First-principles data

When Al<sub>6</sub>SbAs<sub>5</sub> in P31m is calculated with DFT (PBE) (remark: doubtful: it includes the strain energy of another functional's geometry), the excess enthalpy over a mechanical mixture of P63mc AlSb and P63mc AlAs is 12.41 meV per atom.